Simulation summary

* ZnCdHg (I4mm, No. 107): r2SCAN+rVV10 density ρ 10.56 g/cc, ΔE vs. competing phases 75 meV/atom, cohesive energy of the solid 1.18 eV/atom, DOS at the Fermi level 0.26 per eV per atom
* Ga2In2SiTe4 (C2, No. 5), temperature: 600, bands: hse06, carriers: electrons, doping: 19: strained cells' stresses (r2SCAN+rVV10) input longitudinal modulus for the AMSET calculation 65 GPa
* ZnHgSi2As4 (P2221, No. 17): HSEsol theoretical E_gap 1.4 eV
* Ba3GeO (Pm-3m, No. 221), temperature: 300, bands: hse06, doping: 20: r2SCAN's bands fitted to HSE06's (with spin-orbit coupling) HSE06+SOC band gap of the bands used (negative for band overlap) -0.06 eV
* InPbCaLiSe4 (Imma, No. 74): r2SCAN density ρ 5.74 g/cc, ΔE vs. competing phases 89 meV/atom, cohesive energy of the solid 3.56 eV/atom
* Ni5Al6O14 (P-1): r2SCAN ΔHf -2.4 eV/atom
* Ir6TaHfB8 (P-6, No. 174): r2SCAN density ρ 15.38 g/cc, ΔE vs. competing phases 80 meV/atom, cohesive energy of the solid 7.11 eV/atom, DOS at the Fermi level 0.26 per eV per atom
* 2H-WS2: r2SCAN+rVV10 ΔHf -0.9 eV/atom; vs experiment: formation enthalpy = -259.4 kJ/mol, or -0.8962 eV/atom (hexagonal, 298 K)
* MoMg3As2S2 (P63/mmc, No. 194): r2SCAN atomic volume 18 Å³/atom
* Ag3CuSi2Te6 (P1), temperature: 300, bands: hse06, carriers: holes, doping: 19: strained cells' levels (r2SCAN, without spin-orbit coupling) deformation potential constant for holes 2.2 eV
* Hf3NdS6 (Cmcm, No. 63): r2SCAN+rVV10 absolute reflectance anisotropy between polarizations at 633 nm 21 points, ⟨ε2^inter⟩ (λ = 800–2500 nm) 4.0, average C_abs/V of a small sphere in water (λ = 700–1350 nm) 19.7 μm² per μm³, average C_abs/V of a small sphere in water (λ = 400–700 nm) 13.1 μm² per μm³
* Al4Ba4Ge3Si (P63/mmc, No. 194): anisotropic Eliashberg theory in r2SCAN anisotropic Eliashberg Tc with the r2SCAN functional (incl. SOC correction, if any) 5.8 K
* VMg2O3 (Fddd, No. 70), temperature: 300, grain: 20, mass of: V, mass: 24.3: Boltzmann equation in r2SCAN+U, with V's mass set to 24.3 (remark: without scattering by spins) directionally averaged κL at 300 K from the r2SCAN+U phonon BTE with one element's mass altered 30.59 W/(m·K), maximum directional κ_lat at T = 300 K from the phonon BTE with r²SCAN+U force constants and an artificial mass for one element 34.25 W/(m·K), lowest directional κL at 300 K (r2SCAN+U, phonon BTE, one element's mass altered) 25.44 W/(m·K), max/min anisotropy of κ_lat at 300 K from the r2SCAN+U phonon BTE with mass substitution on one element 1.35, mean lattice thermal conductivity κl at 300 K with all elements monoisotopic and one assigned a different mass (Boltzmann transport, r2SCAN with a Hubbard U) 32.29 W/(m·K), κL along a at 300 K (r2SCAN+U BTE, one element's mass changed) 34.25 W/(m·K)
* ScBO3 (C2/c): r2SCAN density ρ 3.64 g/cc, ΔE vs. competing phases 24 meV/atom, cohesive energy of the solid 7.00 eV/atom; vs experiment: ScBO3 (calcite type, R-3c): density = 3.45 g/cm³
* Co2ZnO4 (P2/m, No. 10): r2SCAN absolute ratio of negative- to positive-Grüneisen mode contributions to thermal expansion at 300 K, calculated with r²SCAN 0.00 %, fully quasi-harmonic mean linear thermal expansivity at T = 300 K computed with r2SCAN 11.9 ppm/K
* CdTe2 (Pbca, No. 61), temperature: 600, bands: hse06, carriers: holes, doping: 19: AMSET without the carriers' screening of phonons (r2SCAN's bands fitted to HSE06's, with spin-orbit coupling) AMSET-calculated hole mobility μh at 600 K 19 cm²/(V s), second-best-axis μp at 600 K computed with AMSET 18 cm²/(V s), fraction of hole scattering due to polar phonons in the pure crystal at 600 K 93 %, 1/τ_POP (holes, pure crystal, 600 K) 146.1 per ps, AMSET carrier mobility at a p-type doping level of 10¹⁹ cm⁻³ and T = 600 K 17 cm²/(V s), p-type conductivity at p = 10¹⁹ cm⁻³ and 600 K (AMSET) 28 S/cm
* NiSr3O4 (I4/mmm, No. 139): r2SCAN+rVV10 theoretical E_gap 2.1 eV
* ScIr2Al (Fm-3m), (110) surface: PBEsol surface formation energy 2.3 J m-2
* NbKO2 (P63/mmc, No. 194): r2SCAN with independent particles and HSE06's gap, at 589 nm birefringence Δn at 589 nm for a photon energy below the direct gap 1.357, index of refraction at λ = 589 nm (if hν is below the direct bandgap) 3.15
* TiPt2O6 (P21212, No. 18), (1 1 0) surface: r2SCAN+U vacuum work function 6.9 eV
* CuSbTe2 (Pnma, No. 62), temperature: 600, bands: hse06, carriers: holes, doping: 19: r2SCAN's bands fitted to HSE06's (with spin-orbit coupling) Eg used (HSE06+SOC) 0.62 eV
* delafossite RhCuO2 (R-3m, No. 166), temperature: 600, bands: hse06, carriers: holes, doping: 21: strained cells' stresses (r2SCAN) input longitudinal modulus for the AMSET calculation 249 GPa
* TaTiGdCaO7 (Imma, No. 74): r2SCAN atomic volume 12 Å³/atom
* LaPSe3 (P21/m, No. 11): r2SCANh high-frequency relative permittivity 8.28, lowest optical phonon frequency ω_opt(Γ) 40 cm-1, maximum phonon frequency ω_max at Γ (with NAC) 388 cm-1